First-principles data

5-layer stack of WSe2 in AbA BcB CaC BcB AbA stacking, atomic planes listed from the bottom, A/B/C for anions and a/b/c for cations | rev-vdW-DF2 (remark: not checked against measurements) | interlayer distance between the facing atomic planes of layers 1 and 2 from the bottom: 3.184 Å | interlayer distance between the facing atomic planes of layers 2 and 3 from the bottom: 3.184 Å | interlayer distance between the facing atomic planes of layers 3 and 4 from the bottom: 3.184 Å | interlayer distance between the facing atomic planes of layers 4 and 5 from the bottom: 3.184 Å
vertical stack of 4 MoS$_2$ monolayers in the order AbA/CaC/AcA/CbC, atomic planes listed from the bottom, A/B/C for anions and a/b/c for cations | r2SCAN+rVV10 | interlayer distance between the facing atomic planes of layers 1 and 2 from the bottom: 3.100 Å | interlayer distance between the facing atomic planes of layers 2 and 3 from the bottom: 3.113 Å | interlayer distance between the facing atomic planes of layers 3 and 4 from the bottom: 3.100 Å
a 4-layer stack of WS2 in AbA CaC AbA BaB stacking, sites lettered from the bottom, anions in capitals | LDA (remark: not checked against measurements) | interlayer distance between the facing atomic planes of layers 1 and 2 from the bottom: 2.939 Å | interlayer distance between the facing atomic planes of layers 2 and 3 from the bottom: 2.942 Å | interlayer distance between the facing atomic planes of layers 3 and 4 from the bottom: 2.942 Å
5-layer stack of BN in Ab Ca Ab Ca Ac stacking, atomic planes listed from the bottom, A/B/C for anions and a/b/c for cations | r2SCAN+rVV10 | interlayer distance between the facing atomic planes of layers 1 and 2 from the bottom: 3.275 Å | interlayer distance between the facing atomic planes of layers 2 and 3 from the bottom: 3.261 Å | interlayer distance between the facing atomic planes of layers 3 and 4 from the bottom: 3.261 Å | interlayer distance between the facing atomic planes of layers 4 and 5 from the bottom: 3.285 Å
a stack of MoS2, MoS2 and WS2 (bottom to top) in AbA CaC AbA stacking, sites lettered from the bottom, anions in capitals, strained to a common lattice | rev-vdW-DF2 (remark: not checked against measurements) | interlayer distance between the facing atomic planes of layers 1 and 2 from the bottom: 3.019 Å | interlayer distance between the facing atomic planes of layers 2 and 3 from the bottom: 3.039 Å